{"compound": "orthorhombic ordered Ba₀.₅Sr₀.₅RuO₃", "space_group": "Imm2", "system": "+2.4% biaxial strain in the (001) plane", "method": "GGA-PBE", "density of electronic states g(E) within roughly 0.2 eV on either side of the Fermi level [states/eV per atom]": 0.393, "near-E_F spin polarization [%]": -44.61, "largest on-site spin moment [Bohr magnetons]": 1.342, "strain energy [meV per atom]": 11.58, "mean in-plane stress σ_∥ (positive = tensile) [GPa]": 6.041}
{"compound": "orthorhombic P", "space_group": "Cmce", "system": "+1% biaxial strain in the (010) plane, other dimensions held", "method": "PBE+D3(BJ)", "density of electronic states g(E) within roughly 0.2 eV on either side of the Fermi level [states/eV per atom]": 0.040, "strain energy [meV per atom]": 1.655, "mean in-plane stress σ_∥ (positive = tensile) [GPa]": 1.590}
{"compound": "monoclinic In₆WTi", "space_group": "C2/m", "method": "r²SCAN", "density of electronic states g(E) within roughly 0.2 eV on either side of the Fermi level [states/eV per atom]": 0.480}
{"compound": "Hf2ZrTiN4", "space_group": "C2/m", "system": "+1.5% shear strain between [001] and [010]", "method": "GGA-PBEsol", "density of electronic states g(E) within roughly 0.2 eV on either side of the Fermi level [states/eV per atom]": 0.356, "strain energy [meV per atom]": 1.329, "τ [GPa]": 2.590}
{"compound": "hexagonal CuRh", "space_group": "P6̄m2", "system": "-1% biaxial strain in the (0001) plane", "method": "SCAN", "remark": "doubtful: the run may have ended in a false, metastable or unconverged electronic or spin state", "density of electronic states g(E) within roughly 0.2 eV on either side of the Fermi level [states/eV per atom]": 1.294, "Fermi-surface average of v_F [10⁵ m/s]": 2.830, "largest on-site spin moment [Bohr magnetons]": 0.000, "strain energy [meV per atom]": 13.96}
{"compound": "PtAgCu3", "space_group": "R3m", "method": "DFT-LDA", "density of electronic states g(E) within roughly 0.2 eV on either side of the Fermi level [states/eV per atom]": 0.316}
{"compound": "orthorhombic ordered Hf₀.₂₅Zr₀.₇₅N", "space_group": "Cmmm", "system": "+3.38% shear strain between [100] and [001]", "method": "r²SCAN", "density of electronic states g(E) within roughly 0.2 eV on either side of the Fermi level [states/eV per atom]": 0.324, "strain energy [meV per atom]": 9.741, "τ [GPa]": 7.711}
{"compound": "MoVSeTe₃", "system": "sheet", "method": "WC", "density of electronic states g(E) within roughly 0.2 eV on either side of the Fermi level [states/eV per atom]": 0.446, "near-E_F spin polarization [%]": -38.77, "largest on-site spin moment [Bohr magnetons]": 1.035}
{"compound": "hexagonal WNbTe₄", "space_group": "P6̄m2", "system": "+2% uniaxial strain along [1-100], other dimensions held", "method": "DFT-LDA", "density of electronic states g(E) within roughly 0.2 eV on either side of the Fermi level [states/eV per atom]": 0.562}
{"compound": "trigonal ordered Hf₀.₅Zr₀.₅Cl₃", "space_group": "P312", "method": "DFT-LDA", "density of electronic states g(E) within roughly 0.2 eV on either side of the Fermi level [states/eV per atom]": 0.694}
{"compound": "tetragonal RhBaSrO₄", "space_group": "I4mm", "system": "-2.4% biaxial strain in the (001) plane", "method": "GGA-PBEsol", "remark": "doubtful", "density of electronic states g(E) within roughly 0.2 eV on either side of the Fermi level [states/eV per atom]": 0.509, "near-E_F spin polarization [%]": -19.78, "largest on-site spin moment [Bohr magnetons]": 0.406}
{"compound": "monoclinic In₂NSb", "space_group": "Cm", "system": "-1.2% uniaxial strain along [100]", "method": "GGA-PBE", "remark": "doubtful: the average over energy may be far from the value at the Fermi level itself, and can even change the other way", "density of electronic states g(E) within roughly 0.2 eV on either side of the Fermi level [states/eV per atom]": 0.172}